{"compound": "LiCd₂InTe₄", "space_group": "#82", "method": "DFT-HSE06", "calculated VBM–CBM gap [eV]": 1.8}
{"compound": "Er2Al3N5", "space_group": "Pca21", "method": "DFT-r2SCAN", "remark": "4f moments left out", "magnetic moment [μB per atom]": 0.0}
{"compound": "GeMo₂N₄", "space_group": "#29", "system": "ISPIN = 1", "method": "DFT-r2SCAN", "mass density [g/cm3]": 6.95, "cohesive energy per atom [eV atom⁻¹]": 5.23, "total DOS at the Fermi energy [per eV per atom]": 0.308}
{"compound": "Ca₂MgZnAs₂Cl₂", "space_group": "#11", "method": "DFT-HSE06", "volume per atom [A^3/atom]": 26}